r2SCAN+U predicts that HoCdMnScO6 (space group P21) (remark: 4f moments left out) has a net magnetic moment μ of 0.00 μ_B/atom.

r2SCAN+rVV10 predicts that rhombohedral Ba4Zr3TiB8O24 (space group R-3c) has a net magnetic moment μ of 0.00 μ_B/atom.